DFT results

formula & method & remark & slab magnetic moment change [μB] \\
\hline
Co in place of one Ru atom 0.7 Å below the Ru(10-10) surface & rev-vdW-DF2 & its moment differs between functionals, so its structure may too & 2.1 \\